{"formula": "pair of Ga₂Se₃ monolayers isostructural with α-In₂Se₃ and stacked as AbBcA (lower, fourfold side down) and BaCcB (upper, fourfold side up)", "case": "stacking sequence read from the bottom up, capital letters denote anions", "xc": "rev-vdW-DF2", "remark": "not checked against measurements", "valence-band maximum (VBM) vs. vacuum above the slab [eV]": -5.010, "CBM vs. vacuum (top surface) [eV]": -4.318}
{"formula": "amorphous phase of In-Ga-Zn-O with 1:3:2 cation stoichiometry", "case": "Ga atom (bonded to 4 O; 2.34 Å from the defect) at interstitial H (charge -1; as a hydroxyl; nearest metals Ga at 2.3 Å, Zn at 2.5 Å, Ga at 2.8 Å, Zn at 2.8 Å and Ga at 2.9 Å)", "xc": "r2SCAN", "remark": "not checked against measurements; a learned potential made the glass; metals trap two of the electrons, and in HSE06 such forms are almost never as stable as charge +1; without the cell's charged background, about 0.2 eV higher per unit of positive charge; with the core hole its sign may differ", "initial-state Ga 1s core-level binding energy shift relative to the Ga average in the defect-free film [eV]": 0.25, "ΔEB(Ga 1s, initial state) with respect to the same site in the defect-free cell [eV]": -0.19}
{"formula": "sinoite (Si₂N₂O)", "case": "Hᵢ-C_N complex, charge -1, spin 1/2, about C1 symmetry, nucleus: Si with 1 O at 1.63 Å, 2 N at 1.73 to 1.75 Å and 1 C at 1.77 Å, 2.65 Å from the atom with the most spin", "xc": "HSE06", "remark": "this charge is never the stable one", "N↑ − N↓ in the atom's Voronoi cell [electrons]": 0.028, "PAW-sphere s spin population of the atom [electrons]": -0.001, "p-projected spin magnetization within the atom's PAW sphere [electrons]": 0.004, "d-orbital spin population in the atom's PAW sphere [electrons]": 0.009}
{"formula": "decomposition of surface-bound IrF₃ to surface-bound IrF₂ and fluorine adatom on Ir(111)", "xc": "harmonic transition-state theory on rev-vdW-DF2", "remark": "this method missed its lab check on barriers", "log10 of the forward rate constant in s⁻¹ at 200 °C": 7.6, "log10 of the forward rate constant in s⁻¹ at 300 °C": 8.6, "log10 of the forward rate constant in s⁻¹ at 400 °C": 9.3, "base-10 logarithm of the per-site reverse rate constant in s⁻¹ at 300 °C and unit coverages": 9.4}
{"formula": "bare RuAl(110)", "case": "surface Ru atom (bonded to H, 6 Al and 4 Ru, and to Si of the adsorbate; 0.1 Å above the adsorbate-free surface's top heavy atom; one of 2 alike) beside reacted SiH2Cl2 (split into ClSi (on Ru), 2 × H (on Ru) and Cl (on Al and Ru)), coverage 1.00 per nm²", "xc": "r2SCAN ΔSCF on r2SCAN+rVV10 geometries", "remark": "its lab check passed, but had no case like this; other products may be lower", "XPS chemical shift of Ru 3d5/2 from the substrate component [eV]": 0.36, "initial-state contribution to the Ru 3d5/2 core-level shift relative to the substrate peak [eV]": 0.23, "final-state (screening) contribution to the Ru 3d5/2 binding energy shift from the substrate line [eV]": 0.13}
{"formula": "reaction 4 CoAl(s) + [Al(N(CH3)2)3]2(g) → 6 AlN(s) + 4 Co(s) + 3 C(s) + 9 CH4(g)", "xc": "RPBE//rev-vdW-DF2", "remark": "this method missed its lab check, putting depositions too far uphill", "ΔE_elec of reaction [eV]": -13.42, "thermodynamic driving force as ΔG of reaction at 200 °C, each gas at 1 bar [eV]": -18.93, "thermodynamic driving force as ΔG of reaction at 300 °C, each gas at 1 bar [eV]": -19.90, "thermodynamic driving force as ΔG of reaction at 400 °C, each gas at 1 bar [eV]": -20.85}
{"formula": "ZnInGaO₄", "sg": "No. 160", "case": "Cr_Zn defect", "xc": "r2SCAN with HSE06 band edges", "remark": "less sure for a partly filled d or f shell; an unsure finite-size correction; the host's gap may be too narrow; this method missed its lab check", "(3+/2+) CTL above the VBM [eV]": 0.61, "(3+/2+) CTL below the CBM [eV]": 2.42}
{"formula": "GeAsSe", "sg": "No. 52", "case": "Ruᵢ defect", "xc": "r2SCAN+rVV10 with HSE06 band edges", "remark": "a lower state may be missing; a further charge may be stable", "most positive stable charge state [e]": 2}
{"formula": "atomic hydrogen adsorbed on molybdenum (110) with chlorine preadsorbed at 5.3 atoms/nm²", "case": "1.12 nm² surface supercell", "xc": "optB88-vdW//rev-vdW-DF2", "remark": "the same calculation in rev-vdW-DF2 missed its lab check on clean surfaces", "reaction energy of formation from gaseous H₂ [eV]": -0.53, "ΔΔE_ads vs. clean surface (positive = weaker binding) [eV]": 0.14}
{"formula": "reaction cyclo[CH2CHCHCHCHCH]* → C6H6* + H* on Al-terminated Al3Ti(110)", "xc": "harmonic transition-state theory on RPBE//rev-vdW-DF2", "log10 of the forward rate constant in s⁻¹ at 200 °C": 6.1, "log10 of the forward rate constant in s⁻¹ at 300 °C": 7.5, "log10 of the forward rate constant in s⁻¹ at 400 °C": 8.5, "base-10 logarithm of the per-site reverse rate constant in s⁻¹ at 300 °C and unit coverages": 1.7}
{"formula": "W(CO)6 adsorbed on β-Si3N4(0001) with 6.0 NH2 and 6.0 NH per nm²", "case": "coverage 0.67 per nm², intact", "xc": "r2SCAN+rVV10", "remark": "at best metastable, as a reacted form is lower in r2SCAN+rVV10", "slab deformation energy [eV]": 0.01, "molecular deformation energy on adsorption [eV]": 0.01, "adsorbate-surface interaction energy E_int at the adsorbed geometry [eV]": -0.45, "non-local van der Waals contribution to the adsorption energy [eV]": -0.32}
{"formula": "Al_Si in CoSi₂(110) (Co/Si-terminated, site depth 3.8 Å)", "xc": "rev-vdW-DF2", "height h of Al above the top atoms of the bare surface [Å]": -3.76, "Al displacement from the ideal lattice site [Å]": 0.04, "shortest Al–Co distance [Å]": 2.38, "shortest Al–Si distance [Å]": 2.66, "QTAIM charge of Al [e]": 1.97, "maximum host-atom displacement Δr_max [Å]": 0.13}